Calculated properties

crystal & case & method & remark & result \\
\hline
amorphous Ga-Zn oxide (Ga:Zn = 2:1) & Ga atom (bonded to 4 O; 3.59 Å from the defect) at an O vacancy holding one H (charge +1; as H on metal; the missing O was bonded to 2 Ga and 1 Zn; nearest metals Ga at 1.6 Å, Zn at 2.4 Å, Ga at 2.4 Å, Ga at 3.1 Å and Ga at 3.1 Å) & HSE06 on r2SCAN geometries & such values missed their lab check; a learned potential made the glass & quadrupole coupling C_Q of ⁷¹Ga 11.1 MHz \\
amorphous InGaO_x (In/Ga = 1/5) & Ga atom (bonded to 5 O; to 4 O without the defect; 2.76 Å from the defect) at an O vacancy (charge +2; the missing O was bonded to 3 Ga; nearest metals Ga at 1.9 Å, Ga at 2.2 Å, Ga at 2.8 Å, Ga at 3.0 Å and Ga at 3.3 Å) & HSE06 on r2SCAN geometries & such values missed their lab check; a learned potential made the glass; includes a lasting rearrangement of the glass & quadrupole coupling C_Q of ⁷¹Ga 28.3 MHz \\
a-In–Ga–Zn–O with cation ratio In:Ga:Zn = 1:4:1 & Ga atom (bonded to 5 O at 1.91 to 2.04 Å), defect-free, quenched sample 3 & DFT-r2SCAN & such values missed their lab check; a learned potential made the glass & quadrupole coupling C_Q of ⁷¹Ga 15.3 MHz; field-gradient asymmetry η 0.65 \\
amorphous InGaO_x (In/Ga = 1/2) & Ga atom (bonded to 4 O; 3.59 Å from the defect) at interstitial H (charge -1; as a hydroxyl; nearest metals Ga at 2.4 Å, In at 2.8 Å, Ga at 2.9 Å, Ga at 3.1 Å and Ga at 3.4 Å) & HSE06 on r2SCAN geometries & such values missed their lab check; a learned potential made the glass; metals trap two of the electrons, and in HSE06 such forms are almost never as stable as charge +1 & quadrupole coupling C_Q of ⁷¹Ga 27.4 MHz \\
amorphous Ga-Zn oxide (Ga:Zn = 5:1) & Ga atom (with a share of the trapped electrons; neighbours O at 1.87, 1.89 and 1.91 Å; nearest metal Ga at 2.42 Å; 1.61 Å from the defect) at an O vacancy holding one H (charge -1; as H on metal; the missing O was bonded to 2 Ga and 1 Zn; nearest metals Ga at 1.6 Å, Ga at 1.6 Å, Zn at 2.3 Å, Ga at 2.9 Å and Ga at 3.1 Å) & DFT-r2SCAN & such values missed their lab check; a learned potential made the glass; metals trap two of the electrons & quadrupole coupling C_Q of ⁷¹Ga -22.7 MHz; field-gradient asymmetry η 0.48 \\
Ga2O3 in the amorphous phase & Ga atom (bonded to 4 O; 2.79 Å from the defect) at interstitial H (charge +1; as a hydroxyl; nearest metals Ga at 2.5 Å, Ga at 2.5 Å, Ga at 2.8 Å, Ga at 2.9 Å and Ga at 3.2 Å) & LAK on r2SCAN geometries & such values missed their lab check; a learned potential made the glass; includes a lasting rearrangement of the glass & quadrupole coupling C_Q of ⁷¹Ga -21.2 MHz \\